Crystal & Symmetry & Functional & Energy offset between the first and second valence bands [eV] \\
\hline
Cs$_5$Rb$_3$Cl$_8$ & R$\bar{3}$m & r2SCAN+rVV10 & 0.00 \\
Ca$_3$Sn$_2$O$_7$ & Cmcm & r2SCAN & 0.02 \\
Cs$_2$RbMgBr$_5$ & Immm & r2SCAN+rVV10 & 0.04 \\
silver sulfide (Ag$_2$S) & Cmcm & r2SCAN & 0.24 \\
Cs$_3$DyEr$_2$Te$_6$ & C2/m & r2SCAN+rVV10 & 0.00 \\
DyPaN$_2$Se & I4mm & r2SCAN & 0.00 \\
Sr3IO6 & R-3 & r2SCAN & 1.58 \\
C$_8$HF$_7$N$_2$ & P3$_2$ & r2SCAN+rVV10 & 0.00 \\
Mg$_2$HgCdS$_4$ & I$\bar{4}$2m & r2SCAN & 0.00 \\
Cs$_2$CdTiS$_4$ & Fddd & r2SCAN+rVV10 & 0.15 \\
CoSbS & P213 & r2SCAN & 0.24 \\
RbCdCl$_2$F & P4/mmm & r2SCAN+rVV10 & 0.11 \\
B1 rubidium bromide & - & r2SCAN+rVV10 & 0.00 \\
RbKAsH & Cm & r2SCAN+rVV10 & 0.06 \\
InSnF$_5$ & Immm & r2SCAN & 2.84 \\
KPbTbCl$_6$ & P$\bar{3}$1c & r2SCAN+rVV10 & 0.00 \\
NaLiCO3 & P-62m & r2SCAN & 0.08 \\
K2HfF6 & C2/c & r2SCAN & 0.00 \\
NaCa$_2$SbBr$_8$ & P2/m & r2SCAN+rVV10 & 0.45 \\
cubic sodium niobate & - & r2SCAN & 0.00 \\
AgCu$_3$O$_2$ & R$\bar{3}$m & r2SCAN & 0.00 \\
C$_{10}$H$_9$N$_3$O$_2$ & P2$_1$ & r2SCAN+rVV10 & 0.00 \\
BaBiO$_2$Cl & Cmcm & r2SCAN & 0.41 \\
Ti$_3$GeO$_7$ & P2$_1$/m & r2SCAN+U & 0.00 \\
Ag$_2$BeBr$_4$ & I$\bar{4}$2m & r2SCAN+rVV10 & 0.00 \\
Ba$_3$PbCl$_4$F$_4$ & P4mm & r2SCAN & 0.23 \\
tetragonal cesium azide & I4/mcm & r2SCAN & 0.00 \\
silver tetrafluoroaurate (AgAuF$_4$) & Fddd & r2SCAN & 0.00 \\
SrCd$_2$ZnF$_8$ & P$\bar{1}$ & r2SCAN & 0.19 \\
C$_5$H$_6$Cl$_2$HgI$_2$N$_2$ & P$\bar{1}$ & r2SCAN+rVV10 & 0.03 \\
K2AgPS4 & P-1 & r2SCAN+rVV10 & 0.07 \\
RbNa$_2$VS$_4$ & I$\bar{4}$2m & r2SCAN+rVV10 & 0.00 \\